Computed values

formula & symmetry & system & theory & remark & result & measured \\
\hline
H-phase Ti2AlN & - & Pb_Ti, 1-in-16 replacement & N12 & - & density of states within about 0.4 eV of the Fermi level 0.465 states/eV per atom & - \\
(100) intermetallic V5W2Cr surface & I4/mmm & t_film = 10.6 Å & PBEsol & - & work function 4.89 eV & - \\
(110) GeSi2 surface & I41/amd & H-terminated 12.4 Å slab & LDA & - & calculated smallest direct gap 1.078 eV & - \\
BaPdO3 (barium palladium oxide) & C2/m & (110) face, t_film = 9.7 Å & r2SCAN+SOC & - & calculated band gap 1.73 eV & - \\
Pd4As & P-421c & (001) surface, 11.3 Å film & LDA & doubtful: it includes the strain energy of another functional's geometry & surface energy 1.87 J/m² & - \\
(101) intermetallic Cs2Ga3 surface & I4/mmm & t_film = 17.3 Å & r2SCAN+SOC & doubtful: it includes the strain energy of another functional's geometry & surface energy 0.14 J/m² & - \\
HfSnS2Te2 & P2/m & freestanding sheet, 1-layer-thick film & HSE06+D3(BJ) & doubtful: it includes the strain energy of another functional's geometry & energy of formation -0.63 eV per atom & - \\
KYTe4 (potassium yttrium telluride) & P4/nbm & - & PET-OMat-S (machine-learned potential) & - & elastic constant C44 8.89 GPa; highest zone-centre vibration of the computed cell 172.5 cm⁻¹; Poisson's ratio (Hill average) 0.257; longitudinal speed of sound in a polycrystal 3.000 km/s; transverse speed of sound in a polycrystal 1.715 km/s; elastic Debye temperature 173.4 K & - \\
monoclinic As2Te3 & - & Ta_As (6-fold site), 1-in-12 replacement & B3PW91 & doubtful & calculated widest gap near the Fermi level 0.763 eV; calculated gap between filled and empty levels 0.763 eV & undoped As2Te3 (monoclinic, C2/m): band gap 1.0 eV (0 K) \\
(110) Ca2Sn2AsP surface & P4mm & t_film = 11.8 Å & PET-OMAD-S (machine-learned potential) & - & surface energy 0.42 J/m² & - \\
ScCuHfSe4 (scandium copper hafnium selenide) & Imma & Ag_Cu, 1-in-4 replacement & r2SCAN+rVV10 & - & substitution energy 0.24 eV & - \\
intermetallic PtPdSn4 & P4/mmm & - & HSE06 & - & density of states within about 0.4 eV of the Fermi level 0.316 states/eV per atom & - \\
MoWP2O8F2 & P-1 & - & WC & - & calculated band gap 0.00 eV & - \\
In5GaSb6 (indium gallium antimonide) & P2 & neutral Va_Sb (next to 1 Ga and 3 In), pure-element reservoirs, 24-atom supercell & LDA & doubtful: it includes the strain energy of another functional's geometry & defect formation energy 2.68 eV & - \\
Hf2Zr5MoC4N4 & Cm & far configuration & HSE06 & doubtful: it includes the strain energy of another functional's geometry & interaction energy of the pair (negative for attraction) 0.634 eV & - \\
Au2Ag & I41/amd & neutral Ag-on-Au antisite (next to 4 Ag and 8 Au), 24-atom cell & r²SCAN & doubtful & density of states within about 0.4 eV of the Fermi level 0.287 states/eV per atom & - \\
La2AgSi (lanthanum silver silicide) & P21/m & - & r²SCAN & - & lattice constant a 6.290 Å; lattice constant b 4.484 Å; lattice constant c 8.480 Å; density 6.178 g/cm³; mean distance to the nearest neighbour 3.001 Å; β of the conventional cell 111.6 ° & - \\
intermetallic CaCuAl & I4/mmm & - & MS-PBEl & - & density of states within about 0.4 eV of the Fermi level 0.350 states/eV per atom & - \\
Mg5ZnO6 & P4/mmm & Al substituting for Zn, 1 in 4 & HSE06 & - & calculated widest gap near the Fermi level 4.057 eV; calculated gap between filled and empty levels 0.000 eV & - \\
HfTi2PtAu2Al3 & Amm2 & - & PET-OMAD-S (machine-learned potential) & - & shear modulus (Hill average) 59.99 GPa; Young's modulus (Hill average) 157.8 GPa; highest zone-centre vibration of the computed cell 363.1 cm⁻¹; Poisson's ratio (Hill average) 0.315; longitudinal speed of sound in a polycrystal 4.625 km/s; transverse speed of sound in a polycrystal 2.403 km/s & - \\
(110) intermetallic TiW2Mn surface & F-43m & t_film = 4.3 Å & HSE06 & - & density of states within about 0.2 eV of the Fermi level 0.512 states/eV per atom & - \\
Mo2V2Se7Te & Cm & Cr_V (next to 4 Se and 2 Te), 1-in-4 replacement & r2SCAN+rVV10 & doubtful: it includes the strain energy of another functional's geometry & substitution energy 0.98 eV & - \\
Ta2Nb5 & R-3m & (0001) surface, 13.3 Å film & r2SCAN+SOC & - & work function 3.89 eV & - \\
CaNbB4 (calcium niobium boride) & P6/mmm & - & r2SCAN+D3(BJ) & - & energy of formation -0.62 eV per atom & - \\
Mn2Cl2BrI & Cm & neutral Va_Cl (site 2 of 2), 24 atoms/cell & HSE06 & doubtful: the cell, or its vacuum, may be too small for this result & calculated widest gap near the Fermi level 1.563 eV; calculated gap between filled and empty levels 1.489 eV & - \\
Cd8SSe2Te5 & Pmm2 & neutral Va_Cd (next to 2 Se and 2 Te), pure-element reservoirs, 32-atom supercell & HSE06 & doubtful: it includes the strain energy of another functional's geometry & defect formation energy 3.56 eV & - \\
Zr2TiSiO8 & Pm & - & MS2 & - & calculated band gap 3.02 eV & - \\
CdSnPSb & Cc & - & LDA & - & energy of formation -0.02 eV per atom & - \\
intermetallic Mn7Fe & Fm-3m & neutral Va_Fe, 32 atoms/cell & PBEsol & - & mean outward shift of the defect site's first shell of neighbours -0.043 Å; largest shift of a host atom 0.043 Å & - \\
(11-20) intermetallic AgCuAl4 surface & P3m1 & t_film = 5.7 Å & r2SCAN+rVV10 & doubtful: the cells may differ in a second way, such as a distortion that only some of them made, so their differences needn't come from the stated change & work function 4.36 eV & - \\
Sc7As2Te2 & Imm2 & neutral Va_As, 33 atoms/cell & BEEF-vdW & doubtful: the average over energy may be far from the value at the Fermi level itself, and can even change the other way & density of states within about 0.4 eV of the Fermi level 1.096 states/eV per atom & - \\
RbSb (rubidium antimonide) & P21/c & - & r²SCAN & - & shortest distance between two atoms 2.861 Å & - \\